{"compound": "copper cadmium tin sulfide (Cu2CdSnS4)", "space_group": "C2", "method": "WC", "remark": "doubtful: it includes the strain energy of another functional's geometry", "energy relative to the ordered I-42m structure [meV per atom]": 1.350}
{"compound": "ordered Mg0.25Cd0.75Te", "space_group": "Pmm2", "method": "rev-vdW-DF2", "remark": "doubtful: it includes the strain energy of another functional's geometry", "energy relative to the ordered I-42m structure [meV per atom]": -0.271}
{"compound": "Cd4AsSe2I", "space_group": "Ama2", "method": "B1WC", "remark": "doubtful: it includes the strain energy of another functional's geometry", "energy relative to the ordered I-42m structure [meV per atom]": 7.548}
{"compound": "Na2InGaTe4", "space_group": "Amm2", "method": "DFT-r2SCAN", "energy relative to the ordered I-42m structure [meV per atom]": 6.685}
{"compound": "NaCd2InS4", "space_group": "Amm2", "method": "DFT-HSE06", "remark": "doubtful: it includes the strain energy of another functional's geometry", "energy relative to the ordered I-42m structure [meV per atom]": 80.92}
{"compound": "Cu3AsS4", "space_group": "Pmm2", "method": "DFT-HSE06", "remark": "doubtful: it includes the strain energy of another functional's geometry", "energy relative to the ordered I-42m structure [meV per atom]": 133.6}
{"compound": "Cu2CdHfSe4", "space_group": "Aem2", "method": "DFT-HSE06", "remark": "doubtful: it includes the strain energy of another functional's geometry", "energy relative to the ordered I-42m structure [meV per atom]": 84.41}
{"compound": "Ag3BiO4", "space_group": "P1", "method": "DFT-r2SCAN", "remark": "doubtful: it includes the strain energy of another functional's geometry", "energy relative to the ordered I-42m structure [meV per atom]": -66.36}